formula; symmetry; case; functional; remark; energy of formation [eV]
bismuth telluride; R-3m; V_{Te}× (6-fold site), -2.25% biaxial (0001) strain, 35-atom supercell, Bi-rich conditions; PET-OMat-S+D3(BJ) (machine-learned potential); -; 1.50
Ni6TlAlN2; P4/mmm; V_{Ni}× (14-fold site), 40-atom supercell, elemental reference states; r2SCAN meta-GGA; doubtful: it includes the strain energy of another functional's geometry; 0.62
Ga2Al3PSb4; Cm; Sb_{Al}× (next to 3 P and 1 Sb), 30-atom supercell, elemental reference states; PET-OMat-S (machine-learned potential); -; 1.06
WMoSi4; P2; W_{Mo}× (site 2 of 3), 36-atom supercell, elemental reference states; DFT (PBEsol); -; 0.60
ScInAl2N4; I-4; Sc_{In}×, 32-atom supercell, elemental reference states; PET-OMat-S (machine-learned potential); -; -3.18
matlockite-type BaFI; -; V_{I}×, 24-atom supercell, elemental reference states; DFT (PBEsol); -; 3.71
wurtzite SiGe; P6_3mc; Si_{i}×, 48-atom supercell, Ge-rich conditions; DFT (PBEsol); doubtful: it includes the strain energy of another functional's geometry; 2.64
NbWTe4; P-6m2; neutral Te vacancy (next to 3 Nb), 24-atom cell, from the pure elements; r2SCAN+rVV10; doubtful: it includes the strain energy of another functional's geometry; 1.96
Ga2SbAs; P-4m2; neutral Sb vacancy, 32-atom cell, from the pure elements; PBE+D3; doubtful: it includes the strain energy of another functional's geometry; 2.28
Al3S4; Fd-3m; neutral Al vacancy (4-fold site), 56-atom cell, Al-rich; DFT (PBEsol); doubtful; -2.32
Cu6SeS5; P3m1; neutral Cu vacancy (site 1 of 6), 36-atom cell, from the pure elements; DFT (PBEsol); -; 0.85
NbW3S8; Pmm2; neutral Nb-on-W antisite (site 3 of 3), 24-atom cell, from the pure elements; DFT-LDA; doubtful: it includes the strain energy of another functional's geometry; -0.77
LaIrSi3; I4mm; Ir_{Si}× (5-fold site), 25-atom supercell, elemental reference states; DFT (PBEsol); -; -0.06
silica; C2; O_{i}×, 24-atom supercell, O-rich conditions; DFT (PBEsol); -; 1.48
Na6LiAgS4; P-1; V_{S}× (next to 1 Li), 24-atom supercell, elemental reference states; DFT (PBEsol); -; 3.92
ScInYGaN4; P2/m; V_{Y}×, 32-atom supercell, elemental reference states; DFT (PBEsol); -; 8.09
zinc-blende ZnO; -; V_{Zn}×, 32-atom supercell, Zn-rich conditions; DFT (PBE); -; 5.25
Ga5As3Sb2; Cm; V_{As}× (site 3 of 3), 30-atom supercell, elemental reference states; PBEsol+D3; doubtful: it includes the strain energy of another functional's geometry; 2.40
LaIrIn5; P4/mmm; V_{La}×, 28-atom supercell, elemental reference states; DFT (PBE); -; 2.84
GaAl5P6; Cm; neutral Al vacancy (site 3 of 5), 36-atom cell, from the pure elements; MS2; doubtful: it includes the strain energy of another functional's geometry; 5.44
InGa3Al2N6; Cm; V_{Al}× (site 1 of 2), 36-atom supercell, elemental reference states; PBE+D3; doubtful: it includes the strain energy of another functional's geometry; 9.07
wurtzite InN; P63mc; neutral N vacancy, 36-atom cell, N-rich; DFT (PBEsol); -; 1.57
SrAl4; I4/mmm; V_{Al}× (5-fold site), 25-atom supercell, Sr-rich conditions; MACE-MPA-0 (machine-learned potential); -; 0.65
HfTiO4; I-4m2; neutral Hf-on-Ti antisite, under -1.6% of biaxial strain in the (001) plane, 30-atom cell, from the pure elements; PET-MAD-S 1.6+D3(BJ) (machine-learned potential); -; -1.18